DFT results

monoclinic Li2BaI4 in C2/m
functional: LC-ωPBE
Debye temperature from elastic constants: 93.58 K

tetragonal NiIn2 in P4/mmm
functional: PBEsol
Debye temperature from elastic constants: 278.9 K

orthorhombic ScZr2PdCu2Al3 in Amm2
functional: PBEsol
Debye temperature from elastic constants: 413.7 K

orthorhombic LaAgPt2Tl2 in Cccm
functional: PBEsol
Debye temperature from elastic constants: 188.6 K